Compound  System  Method  Remark  Result
Sn-O bond breaking by HF₂⁻(aq) in SnO₂ modeled as a Sn(OH)₃-OSn(OH)₃ cluster  no further explicit waters, etchant at 1 mol/L, an alternative to the lowest path found, a path on which the metal first binds the new group  ωB97M-V/SMD//B3LYP-D4  this method missed its lab check; the metal has fewer neighbors than in many solids, so may react far more easily than its film; the metal may hold too few waters; with so few waters the separated reactants lie too high, so the etchant seems too reactive; ωB97M-V's barriers on metals are below measured ones; forms with a further bridge, which can be much lower, were left out  Gibbs energy barrier at 25 °C (largest rise from the reactants or any minimum reached first) 111.9 kJ/mol
wurtzite GaN with Gd on 8.33% of the cation sites  (0001) film at +1% biaxial strain, one quasi-random Ga44Gd4N48 cell  r2SCAN+rVV10  -  mean Bader charge of Ga 1.65 e; mean Bader charge of Gd 1.91 e; mean Bader charge of N -1.67 e